DFT results

Li4S3O (P3m1) | MACE-MPA-0 (machine-learned potential) | highest zone-centre vibration of the computed cell: 674.9 cm⁻¹
Pb2 S1 Se3 Sn2 (I4/mmm) | DFT-r2SCAN (remark: doubtful: the cell's symmetry or starting geometry may have kept it from a lower structure) | highest zone-centre vibration of the computed cell: 142.6 cm⁻¹
ordered Si0.5Ge0.5O2 (P1) | DFT-PBEsol | highest zone-centre vibration of the computed cell: 1085 cm⁻¹ | energy of mixing from SiO2 and GeO2 in the P1 structure: 10.24 meV/atom
In2 Mg1 Sn1 (Cmmm) | DFT-PBEsol | highest zone-centre vibration of the computed cell: 178.7 cm⁻¹
ordered Zn0.5Hg0.5Te (P-4m2) | MACE-MPA-0 (machine-learned potential) | highest zone-centre vibration of the computed cell: 149.3 cm⁻¹ | energy of mixing from HgTe and ZnTe in the F-43m structure: 14.57 meV/atom
Al2 Ga4 N3 Sb3 (Pm) | PET-MAD-S 1.6 (machine-learned potential) | highest zone-centre vibration of the computed cell: 730.7 cm⁻¹
ordered Na0.5Li0.5Cl (P4/mmm) | DFT-r2SCAN (remark: doubtful) | highest zone-centre vibration of the computed cell: 407.0 cm⁻¹
Li1 N3 Na2 O6 (Imm2) | MACE-MPA-0 (machine-learned potential) | highest zone-centre vibration of the computed cell: 1320 cm⁻¹ | energy of mixing from NaNO2 and LiNO2 in the Imm2 structure: 10.35 meV/atom
SiGe7 (P-43m) | Tersoff (force field) | highest zone-centre vibration of the computed cell: 411.3 cm⁻¹ | energy of mixing from Ge and Si in the Fd-3m structure: 3.595 meV/atom
Br1 Cd1 Cl1 (Cm) | r2SCAN+D4 | highest zone-centre vibration of the computed cell: 214.2 cm⁻¹
Hg4Te3Se (P-43m) | PBE+D4 | highest zone-centre vibration of the computed cell: 151.7 cm⁻¹ | energy of mixing from HgTe and HgSe in the F-43m structure: 7.435 meV/atom
HfTi3S4O4 (Cmmm) | SevenNet-l3i5 (machine-learned potential) | highest zone-centre vibration of the computed cell: 663.8 cm⁻¹
Ga3Se2S, sheet | DFT-PBE | highest zone-centre vibration of the computed cell: 323.6 cm⁻¹
A15 Ta3Sn | SevenNet-l3i5 (machine-learned potential) | highest zone-centre vibration of the computed cell: 183.2 cm⁻¹
Al2 Ga3 In1 Sb6 (C2) | SevenNet-0 (machine-learned potential) | highest zone-centre vibration of the computed cell: 202.3 cm⁻¹ | energy of mixing from InGaSb2 and AlGaSb2 in the C222 structure: -2.930 meV/atom
Ba1 Nb1 O6 Pb1 Zr1 (I4/mmm) | MACE-MPA-0 (machine-learned potential) | highest zone-centre vibration of the computed cell: 639.8 cm⁻¹
In4 Pb3 Sn1 (I-42m) | MACE-MPA-0 (machine-learned potential) | highest zone-centre vibration of the computed cell: 121.0 cm⁻¹
β-KBiS2 | MACE-MPA-0 (machine-learned potential) | highest zone-centre vibration of the computed cell: 237.0 cm⁻¹
SnGeSb2Te3Se2 (Cm) | MACE-MPA-0 (machine-learned potential) | highest zone-centre vibration of the computed cell: 173.1 cm⁻¹ | energy of mixing from SnGeSb2Te5 and SnGeSb2Se5 in the Cm structure: 10.28 meV/atom
Bi2 S3, two-dimensional crystal | DFT-PBE | highest zone-centre vibration of the computed cell: 291.9 cm⁻¹
Ag2 Na2 S1 Sb4 Se7 (Cm) | PET-OMat-S (machine-learned potential) | highest zone-centre vibration of the computed cell: 222.0 cm⁻¹ | energy of mixing from Ag4Sb4Se7S and Na4Sb4Se7S in the R3m structure: 8.428 meV/atom
Hf2 O8 Sn1 Ti1 (P3m1) | MACE-MPA-0+D3(BJ) (machine-learned potential) | highest zone-centre vibration of the computed cell: 920.5 cm⁻¹
Ba1 Cl1 F2 I1 Pb1 (Pm) | DFT-PBEsol | highest zone-centre vibration of the computed cell: 277.3 cm⁻¹
InAlSe2, sheet | DFT-PBEsol | highest zone-centre vibration of the computed cell: 380.0 cm⁻¹